| formula | space group | case | theory | remark | result |
|---|---|---|---|---|---|
| ScCu3O6 | Cmmm, #65 | - | r2SCAN | - | formation energy per atom -1.36 eV per atom |
| BaMgAu2As2 | P-3m1 | - | LDA | doubtful: it includes the strain energy of another functional's geometry | formation energy per atom -0.66 eV per atom |
| InGa2Sc3N6 | Amm2, #38 | +2% (001) biaxial strain | r2SCAN | - | hole eff. mass (directional harmonic avg.) 0.213 mₑ; ΔE vs. the undeformed cell 6.554 meV/atom; mean in-plane normal stress in the tension-positive convention 4.127 GPa |
| MnPt2Co3 | C2/m | +1.5% uniaxial strain along [010], other dimensions held | HISS | - | net magnetic moment μ 1.84 μ_B/atom |
| Rb2Ag2SnSe4 | C222, #21 | - | AK13 | - | conduction-band effective mass 1.56 mₑ |
| L10 VRh | - | [110]–[001] shear strain: +2.25% | CHGNet 0.3.0 (machine-learned potential) | doubtful: it relaxed to a cell whose proportions differ from the given one's by over 8% | ΔE vs. the undeformed cell 0.937 meV/atom; τ 0.921 GPa |
| ZrW2AlC2 | P63/mmc, #194 | - | r2SCAN | - | formation energy per atom -0.40 eV per atom |
| Hf3TiPd12 | P-3m1, #164 | - | HSE06 | - | V/N 15.5 Å^3/atom |